DFT results

compound  symmetry  case  measured  functional  remark  result
Ga₅InSe₆  Cm, No. 8  atomically thin sheet, 1 ML  -  HSE06@PBE  -  calculated lowest direct bandgap 2.817 eV
Al₃La₂Si  P-6m2, No. 187  point defect Vac_Si (q = 0), 24 atoms per supercell, pure elements as reference  -  PET-OMat-S (machine-learned potential)  -  E_form 2.20 eV
fluorite-type NiSi₂(311)  -  slab thickness = 8.1 Å  -  DFT (PBEsol)  -  density of electronic states g(E) within roughly 0.2 eV on either side of the Fermi level 0.268 states/eV per atom
M-NbYO₄(010)  -  slab thickness = 10.9 Å  -  DFT (PBE)  -  electron affinity 3.59 eV
Ni2GaBi  Pmc21  -  -  DFT (PBEsol)  without LO-TO splitting  maximum zone-center phonon frequency (no LO-TO splitting) 237 cm⁻¹
α-quartz SiO₂(0001)  -  slab thickness = 7.3 Å  SiO2 (amorphous): ionisation energy 9.4 eV  r2SCAN meta-GGA  -  IP 8.84 eV
In2Ga2PAs2Sb  Pmm2  -  -  MACE-MPA-0 (machine-learned potential)  -  Hill-averaged shear modulus GH 25.53 GPa; VRH Young's modulus 66.08 GPa; highest phonon frequency at q = 0 for the cell used in the calculation 304.9 cm⁻¹; enthalpy of mixing ΔH_mix from the Pmm2 end members In₄PAs₂Sb and Ga₄PAs₂Sb 18.11 meV per atom; Poisson's ratio (Hill) 0.294; hardness (Vickers, empirical estimate) 3.855 GPa
La₂C₂IBr  -  atomically thin sheet  -  DFT (PBEsol)  -  work function φ 4.73 eV
chalcopyrite MgSiAs2  I-42d  (110) surface, 10.5 Å film  -  PBEsol+D3(BJ)  -  IP 5.18 eV
ilmenite-type ZnGeO3  R-3  (11-20) surface, 5.0 Å film  -  HSE06@PBE  -  IP 8.46 eV
Cu₂SeTe  Pmm2, No. 25  atomically thin sheet, 3-layer  -  PBE+D3(BJ)  -  cleaving energy 0.62 J/m²
GaV₃  Cmmm, No. 65  -  -  DFT (PBE)  -  density of electronic states g(E) within roughly 0.2 eV on either side of the Fermi level 1.135 states/eV per atom; average Fermi velocity 2.832 10⁵ m/s